Calculated properties

Calculations on a two-dimensional crystal of Ga₂SnI₆ [R3] (4L) with HSE06+D3 yield a valence band maximum below the vacuum level of 6.18 eV. Calculations on Li substituting for Ge in GeCu2O4 [Fddd] (1 in 4) with GGA-PBEsol (remark: not the ground state) yield a near-EF spin polarization of 6.53 % and a largest on-site spin moment of 0.311 μB. Calculations on a neutral As antisite on the Sb site in InAl₃As₃Sb [P3m1] (32-atom cell, μi = μi(pure element)) with LDA (remark: doubtful: it includes the strain energy of another functional's geometry) yield an E_form of -0.55 eV. Calculations on Ga substituting for Cu in CuBC4N4 [P-43m] (1 in 4) with HSE yield a calculated largest energy gap near the Fermi level of 3.458 eV, a calculated E_gap (HOMO-LUMO) of 0.241 eV, a total spin moment per cell of 2 μB and a largest on-site spin moment of 0.147 μB. Calculations on Ag₂CuSnS₄ [I4̄] with r²SCAN yield a lattice parameter a of 5.707 angstrom and a cell parameter along the c axis of 10.89 angstrom. With MS1, we obtain for Bi substituting for Ca (site 1 of 3) in SrCa5O6 [C2/m] (1 in 15) (remark: doubtful: it includes the strain energy of another functional's geometry) a substitution energy of 6.10 eV. With AM05, we obtain for Pt₇Ag₅ [C2/m] a D(E) averaged from about 0.4 eV below to about 0.4 eV above EF of 0.674 states/eV per atom. With HSE12s, we obtain for the (010) surface of Nb3WMo6 [P21/m] (4.5 Å film) a calculated energy gap of 0.00 eV. Calculations on Sb incorporated on the Bi sublattice in Ti₆ZnBi [P6̄m2] (on 1 of 6 sublattice sites) with r²SCAN+SOC (remark: doubtful: it includes the strain energy of another functional's geometry) yield a substitution energy of -1.40 eV. Calculations on Be₂SnSiSbAs₃ [P1] with GGA-PBEsol yield a transverse acoustic velocity vT in polycrystalline form of 3.008 km/s, a θD from elastic constants of 355.9 K and a direction-averaged hole mass mh (harmonic mean) of 0.153 m0. Calculations on PdPt₃P₂Te₆ [C2/m] with r²SCAN yield an average distance between Pd and its 6 nearest neighbours of 2.616 angstrom and an average distance between Pt and its 6 nearest neighbours of 2.635 angstrom. With GGA-PBEsol, we obtain for a neutral La monovacancy (next to 12 Cu and 4 La) in La₃Cu₈Zn [P3m1] (36-atom cell, μi = μi(pure element)) an E_form of 0.88 eV.